{"formula": "Ga₆PAs₅", "sg": "No. 115", "case": "P_{As} (q = 0) defect (site 2 of 3), calculated in a cell of 24 atoms", "xc": "SCAN", "calculated widest gap near the Fermi level [eV]": 0.935, "calculated gap between filled and empty levels [eV]": 0.935}
{"formula": "Y₂CuAs₂", "sg": "No. 194", "case": "(112̄0) slab, d_slab = 4.1 Å", "xc": "DFT-LDA", "density of states within about 0.2 eV of the Fermi level [states/eV per atom]": 0.633}
{"formula": "MgAg₂In", "sg": "No. 225", "case": "(110) slab, d_slab = 7.0 Å", "xc": "DFT (PBEsol)", "calculated band gap [eV]": 0.0}
{"formula": "GeSnO₄", "sg": "No. 109", "xc": "DFT (PBEsol)", "remark": "doubtful", "mean electronic relative permittivity": 4.620, "long-wavelength refractive index (mean over directions)": 2.149}
{"formula": "LaZnNiGe2", "sg": "I-4m2", "xc": "PET-OMat-S (machine-learned potential)", "energy of formation [eV/atom]": -0.6}
{"formula": "MgPtPdAl", "sg": "No. 216", "case": "(110) slab, d_slab = 4.4 Å", "xc": "EAM (force field)", "surface energy [J/m2]": 0.8}
{"formula": "Mg₂Ga", "sg": "No. 189", "case": "(101̄0) slab, d_slab = 18.7 Å", "xc": "PBEsol+D3(BJ)", "density of states within about 0.2 eV of the Fermi level [states/eV per atom]": 0.398}
{"formula": "IrGe₄", "sg": "No. 152", "case": "As_{Ge} defect (site 2 of 3), 1-in-24 replacement", "xc": "HSE06 hybrid DFT", "substitution energy [eV]": -0.2}
{"formula": "CoS₂Cl₂", "sg": "No. 12", "xc": "r2SCAN meta-GGA", "remark": "doubtful", "mean electron mass [m_e]": 0.79}
{"formula": "Ta₃O₇F", "sg": "No. 65", "case": "(010) slab, d_slab = 5.3 Å", "xc": "HSE06 hybrid DFT", "calculated smallest direct gap [eV]": 3.954}
{"formula": "Y₂RhNiAl", "case": "(100)-oriented film, ≈8-Å-thick layer with the outermost Al substituted by In, indices in the ordered crystal's lattice basis", "xc": "BEEF-vdW", "work function [eV]": 3.8}
{"formula": "Mg3La4Y", "sg": "P4/mmm", "case": "(110) surface, 8.2 Å film", "xc": "HSEsol", "remark": "doubtful: it includes the strain energy of another functional's geometry", "surface energy [J/m2]": 0.9}
{"formula": "Rb₂Si₂Se₅", "sg": "No. 15", "case": "V_{Se} (q = 0) defect (site 3 of 6), 36-atom supercell, elemental reference states", "xc": "HSE06 hybrid DFT", "defect formation energy [eV]": 1.5}
{"formula": "Ti3Pt2PdZn2Al", "sg": "Amm2", "case": "(010) surface, 12.8 Å film", "xc": "MACE-MPA-0 (machine-learned potential)", "surface energy [J/m2]": 2.0}
{"formula": "AlB2-type ZrB2", "sg": "P6/mmm", "case": "Zn substituting for Zr, 1 in 8", "xc": "DFT-LDA", "substitution energy [eV]": 5.1}
{"formula": "V₇Rh", "sg": "No. 229", "case": "Fe_{Rh} defect, 1-in-4 replacement", "xc": "r2SCAN meta-GGA", "lattice constant a [Å]": 5.934, "mean distance from the doped site to its 8 nearest neighbours [Å]": 2.505, "change in volume per atom [%]": -0.923}
{"formula": "PtNi2Cu3Al6", "sg": "Fmm2", "case": "Fe substituting for Cu (next to 8 Al, 4 Cu and 2 Ni), 1 in 6", "xc": "DFT (PBEsol)", "lattice constant a [Å]": 5.879, "lattice constant b [Å]": 5.886, "lattice constant c [Å]": 17.52, "mean distance from the doped site to its 14 nearest neighbours [Å]": 2.683, "change in volume per atom [%]": -0.892}
{"formula": "KNCO", "sg": "No. 160", "case": "(112̄0) slab, d_slab = 10.4 Å", "xc": "HSE06 hybrid DFT", "calculated smallest direct gap [eV]": 5.518}
{"formula": "Pd6NiAl2", "sg": "Fmmm", "xc": "DFT (PBEsol)", "lowest optical phonon at the zone centre (negative if imaginary) [cm⁻¹]": 102.5}
{"formula": "Pb2SeTe", "sg": "R3m", "case": "(11-20) surface, 6.5 Å film", "xc": "HSE06 hybrid DFT", "ionization energy [eV]": 4.9}
{"formula": "PdPtCo₂Ge₂", "sg": "No. 99", "case": "Ga_{Ge} defect (next to 4 Co, 1 Pd and 4 Pt), 1-in-8 replacement", "xc": "PET-OMat-S (machine-learned potential)", "substitution energy [eV]": 0.1}
{"formula": "Cr23C6", "sg": "Fm-3m", "case": "Ge substituting for Cr (12-fold site), 1 in 23", "xc": "optB88-vdW", "remark": "doubtful: it includes the strain energy of another functional's geometry", "substitution energy [eV]": -0.4}
{"formula": "CuCdAlS₃", "sg": "No. 8", "case": "(010) slab, d_slab = 5.7 Å", "xc": "HSE06 hybrid DFT", "surface energy [J/m2]": 0.5}
{"formula": "PbZrO₃", "sg": "No. 14", "case": "(010) slab, d_slab = 11.1 Å", "xc": "DFT (PBEsol)", "electron affinity [eV]": 2.2}
{"formula": "Ga₂SeS", "sg": "No. 160", "case": "two-dimensional structure, 1L nanosheet", "xc": "rev-vdW-DF2", "energy of formation [eV/atom]": -0.6}
{"formula": "half-Heusler TiRhSb", "case": "(110) slab, d_slab = 4.3 Å", "xc": "PET-MAD-S 1.6 (machine-learned potential)", "surface energy [J/m2]": 1.7}
{"formula": "Nb₈Ni", "sg": "No. 139", "case": "(110) slab, d_slab = 13.5 Å", "xc": "DFT (PBEsol)", "surface energy [J/m2]": 2.6}
{"formula": "In₃GaAs₂Sb₂", "sg": "No. 25", "case": "Al_{In} defect (site 2 of 2), 1-in-12 replacement", "xc": "r2SCAN meta-GGA", "lattice constant a [Å]": 4.371, "lattice constant b [Å]": 8.788, "lattice constant c [Å]": 6.214, "mean distance from the doped site to its 4 nearest neighbours [Å]": 2.588, "change in volume per atom [%]": -1.277}
{"formula": "LaYAgCu", "sg": "No. 99", "case": "(110) slab, d_slab = 5.0 Å", "xc": "HISS", "remark": "doubtful: it includes the strain energy of another functional's geometry", "surface energy [J/m2]": 0.9}
{"formula": "PtCuPS₂", "sg": "No. 36", "case": "Co_{Pt} defect, 1-in-6 replacement", "xc": "HSE06 hybrid DFT", "calculated widest gap near the Fermi level [eV]": 0.668, "calculated gap between filled and empty levels [eV]": 0.000}
{"formula": "CdHg₄Zn₂Te₇", "sg": "No. 44", "xc": "r2SCAN meta-GGA", "lattice constant a [Å]": 4.539, "lattice constant b [Å]": 4.539, "lattice constant c [Å]": 45.34}
{"formula": "Hf₆NO", "sg": "No. 148", "case": "(112̄0) slab, d_slab = 11.0 Å", "xc": "HISS", "remark": "doubtful: it includes the strain energy of another functional's geometry", "surface energy [J/m2]": 2.9}